Formula	Symmetry	experiment	Method	Result
monoclinic TiO2	P2_1/c	TiO2 (anatase, I41/amd): band gap = 3.2 eV (bulk)	DD-r²SCANH	theoretical band gap 6.9 eV
tetragonal Ga2CS	P-4m2	-	PET-OMAD-S+D3(BJ) (machine-learned potential)	shear modulus (Hill average) 63.84 GPa; Young's modulus (Hill average) 161.2 GPa; elastic constant C11 241.4 GPa; elastic constant C12 24.93 GPa; elastic constant C13 76.27 GPa; elastic constant C33 183.1 GPa